Calculated properties

InNdTe2 in Fd-3m (no spin) was studied in GGA-PBE, where its volume equals 36.1 Å³/atom.
AsLiSeTe in Cm was studied in r2SCAN meta-GGA, where its volume equals 24.8 Å³/atom.
Within GGA-PBE, Mn5B2P in I4/mcm is found to have a calculated band gap of 0.00 eV.
Within r2SCAN meta-GGA, NaPF6 in P42/mcm is found to have a density of 3.02 g/cm³ and a cohesive energy of 4.15 eV/atom. When NaPF6 (Fm-3m) is measured, the density is 2.369 g/cm³ (298 K).